Q: What does DD-PBE0 give for Be1 O4 Zn3 in I4̄2m (at 7.5 gigapascals)?
A: The calculated bandgap is 4.32 eV.

Task: estimate the DFT (LDA) result for Ni1 Sn1 in P6₃/mmc ([0001] axis strained uniaxially by +1.5%).
Answer: calculated bandgap 0.00 eV